First-principles data

According to r2SCAN, the (10-13) WAlC<sub>2</sub> surface in P6<sub>3</sub>/mmc has an E<sub>surf</sub> of 1.89 J m⁻².

At the r2SCAN level, the (01-18) CaLuHf<sub>2</sub>N<sub>4</sub> surface in R-3m shows an E<sub>surf</sub> of 1.35 J m⁻².

At the r2SCAN+rVV10 level, the (31-1) surface of Cs3AsTe3 in C2/c shows an E<sub>surf</sub> of 0.24 J m⁻².

At the r2SCAN level, the (0001) surface of TiNb3O6 in P6322 (remark: may be polar) shows an E<sub>surf</sub> of 1.81 J m⁻².